DFT results

crystal  space group  theory  spin moment of Gd [μB]
cubic GdIr2  Fd-3m  HSE06+D3  7.13